{"compound": "KNdTe₄", "space_group": "P4/nbm, no. 125", "method": "the study of doping limits (r²SCAN, against HSE06's band edges)", "n-type doping limit below the conduction-band bottom [eV]": 0.34, "p-type doping limit above the valence-band top [eV]": -1.06}
{"compound": "Ag₂MgSiTe₄", "space_group": "I4̄2m, no. 121", "method": "the study of doping limits (r²SCAN+rVV10, against HSE06's band edges)", "n-type doping limit below the conduction-band bottom [eV]": 0.87, "p-type doping limit above the valence-band top [eV]": 0.10}
{"compound": "BaLaCuS₃", "space_group": "Pnma, no. 62", "method": "the study of doping limits (r²SCAN+rVV10, against HSE06's band edges)", "n-type doping limit below the conduction-band bottom [eV]": 0.42, "p-type doping limit above the valence-band top [eV]": 0.07}
{"compound": "double perovskite LiLa₂TaO₆", "method": "the study of doping limits (r²SCAN, against HSE06's band edges)", "n-type doping limit below the conduction-band bottom [eV]": 0.82, "p-type doping limit above the valence-band top [eV]": 1.83}
{"compound": "Ag2HgSnTe2S2", "space_group": "C2", "method": "the study of doping limits (r²SCAN+rVV10, against HSE06's band edges)", "n-type doping limit below the conduction-band bottom [eV]": -0.09, "p-type doping limit above the valence-band top [eV]": 0.20}
{"compound": "LiSi₂N₃", "space_group": "Cmc2₁, no. 36", "method": "the study of doping limits (r²SCAN+rVV10, against HSE06's band edges)", "n-type doping limit below the conduction-band bottom [eV]": 1.71, "p-type doping limit above the valence-band top [eV]": 0.78}
{"compound": "MgBeTe2", "space_group": "I-42d", "method": "the study of doping limits (r²SCAN, against HSE06's band edges)", "n-type doping limit below the conduction-band bottom [eV]": 0.62, "p-type doping limit above the valence-band top [eV]": -0.29, "higher doping limit [eV]": 0.62}
{"compound": "LiSrB3S6", "space_group": "Cc", "method": "the study of doping limits (r²SCAN+rVV10, against HSE06's band edges)", "n-type doping limit below the conduction-band bottom [eV]": 1.01, "p-type doping limit above the valence-band top [eV]": 1.15}
{"compound": "Cu₂SnSeS₂", "space_group": "Cmc2₁, no. 36", "method": "the study of doping limits (r²SCAN, against HSE06's band edges)", "n-type doping limit below the conduction-band bottom [eV]": -0.21, "p-type doping limit above the valence-band top [eV]": -0.45}
{"compound": "HgGa₄P₄Se", "space_group": "R3m, no. 160", "method": "the study of doping limits (r²SCAN, against HSE06's band edges)", "n-type doping limit below the conduction-band bottom [eV]": 0.637, "p-type doping limit above the valence-band top [eV]": 0.54}
{"compound": "ordered Ba₀.₇₅Sr₀.₂₅O", "space_group": "Pm3̄m, no. 221", "method": "the study of doping limits (r²SCAN, against HSE06's band edges)", "n-type doping limit below the conduction-band bottom [eV]": 0.332, "p-type doping limit above the valence-band top [eV]": 0.34}
{"compound": "Ag2MgGeTe4", "space_group": "I-42m", "method": "the study of doping limits (r²SCAN+rVV10, against HSE06's band edges)", "n-type doping limit below the conduction-band bottom [eV]": 0.37, "p-type doping limit above the valence-band top [eV]": -0.04, "higher doping limit [eV]": 0.37}
{"compound": "lithium borocarbide (LiBC)", "space_group": "P6₃/mmc, no. 194", "method": "the study of doping limits (r²SCAN, against HSE06's band edges)", "n-type doping limit below the conduction-band bottom [eV]": -1.00, "p-type doping limit above the valence-band top [eV]": -0.62}
{"compound": "Li4Sr3P4", "space_group": "Immm", "method": "the study of doping limits (r²SCAN, against HSE06's band edges)", "n-type doping limit below the conduction-band bottom [eV]": -0.248, "p-type doping limit above the valence-band top [eV]": -0.62}
{"compound": "pyrochlore lutetium dititanate", "space_group": "Fd3̄m, no. 227", "method": "the study of doping limits (r²SCAN, against HSE06's band edges)", "n-type doping limit below the conduction-band bottom [eV]": 0.68, "p-type doping limit above the valence-band top [eV]": 1.61}
{"compound": "CuBe₂GaTe₄", "space_group": "I4̄2m, no. 121", "method": "the study of doping limits (r²SCAN, against HSE06's band edges)", "n-type doping limit below the conduction-band bottom [eV]": 0.74, "p-type doping limit above the valence-band top [eV]": 0.01, "higher doping limit [eV]": 0.74}
{"compound": "Hg₂CdSe₂S", "space_group": "Cmc2₁, no. 36", "method": "the study of doping limits (r²SCAN+rVV10, against HSE06's band edges)", "n-type doping limit below the conduction-band bottom [eV]": -0.77, "p-type doping limit above the valence-band top [eV]": 0.03, "lower doping limit [eV]": -0.77}
{"compound": "CsAuSiSe₃", "space_group": "C2/m, no. 12", "method": "the study of doping limits (r²SCAN+rVV10, against HSE06's band edges)", "n-type doping limit below the conduction-band bottom [eV]": 0.774, "p-type doping limit above the valence-band top [eV]": -0.22}
{"compound": "HfSe2I2", "space_group": "C2/m", "method": "the study of doping limits (r²SCAN+rVV10, against HSE06's band edges)", "n-type doping limit below the conduction-band bottom [eV]": 0.29, "p-type doping limit above the valence-band top [eV]": -0.12}
{"compound": "NbBO₄", "space_group": "I4₁/amd, no. 141", "method": "the study of doping limits (r²SCAN, against HSE06's band edges)", "n-type doping limit below the conduction-band bottom [eV]": -0.74, "p-type doping limit above the valence-band top [eV]": 1.00}
{"compound": "TlBiP2S6", "space_group": "P21", "method": "the study of doping limits (r²SCAN+rVV10, against HSE06's band edges)", "n-type doping limit below the conduction-band bottom [eV]": 0.88, "p-type doping limit above the valence-band top [eV]": 0.59}
{"compound": "SbAsS₃", "space_group": "Pnma, no. 62", "method": "the study of doping limits (r²SCAN+rVV10, against HSE06's band edges)", "n-type doping limit below the conduction-band bottom [eV]": 1.081}
{"compound": "NaCa₄B₃N₆", "space_group": "Im3̄m, no. 229", "method": "the study of doping limits (r²SCAN, against HSE06's band edges)", "n-type doping limit below the conduction-band bottom [eV]": 0.21, "p-type doping limit above the valence-band top [eV]": 2.10, "higher doping limit [eV]": 2.10}
{"compound": "HfS2", "space_group": "R-3m", "method": "the study of doping limits (r²SCAN+rVV10, against HSE06's band edges)", "n-type doping limit below the conduction-band bottom [eV]": -1.08, "p-type doping limit above the valence-band top [eV]": 0.63}
{"compound": "K₃SbSeS₃", "space_group": "R3c, no. 161", "method": "the study of doping limits (r²SCAN, against HSE06's band edges)", "n-type doping limit below the conduction-band bottom [eV]": 0.588}
{"compound": "ordered Cd₀.₈Zn₀.₂Se", "space_group": "R3m, no. 160", "method": "the study of doping limits (r²SCAN+rVV10, against HSE06's band edges)", "n-type doping limit below the conduction-band bottom [eV]": -0.62, "p-type doping limit above the valence-band top [eV]": -0.25, "higher doping limit [eV]": -0.25}
{"compound": "CuHg₂AlSe₄", "space_group": "I4̄, no. 82", "method": "the study of doping limits (r²SCAN, against HSE06's band edges)", "n-type doping limit below the conduction-band bottom [eV]": -0.137, "p-type doping limit above the valence-band top [eV]": 0.26}
{"compound": "Ba₃Al₃N₅", "space_group": "P1̄, no. 2", "method": "the study of doping limits (r²SCAN, against HSE06's band edges)", "n-type doping limit below the conduction-band bottom [eV]": 0.35, "p-type doping limit above the valence-band top [eV]": 0.60, "lower doping limit [eV]": 0.35}
{"compound": "Sc₂SnTe₄", "space_group": "C2/m, no. 12", "method": "the study of doping limits (r²SCAN+rVV10, against HSE06's band edges)", "n-type doping limit below the conduction-band bottom [eV]": 0.31, "p-type doping limit above the valence-band top [eV]": -0.33, "lower doping limit [eV]": -0.33}
{"compound": "YAlSe₃", "space_group": "Pm, no. 6", "method": "the study of doping limits (r²SCAN, against HSE06's band edges)", "n-type doping limit below the conduction-band bottom [eV]": -0.13, "p-type doping limit above the valence-band top [eV]": 0.33, "lower doping limit [eV]": -0.13}
{"compound": "LiCaBi", "space_group": "Pnma", "method": "the study of doping limits (r²SCAN, against HSE06's band edges)", "n-type doping limit below the conduction-band bottom [eV]": -0.235, "p-type doping limit above the valence-band top [eV]": -1.04}
{"compound": "HgCdTeSe", "space_group": "R3m, no. 160", "method": "the study of doping limits (r²SCAN+rVV10, against HSE06's band edges)", "n-type doping limit below the conduction-band bottom [eV]": -0.43, "p-type doping limit above the valence-band top [eV]": -0.45}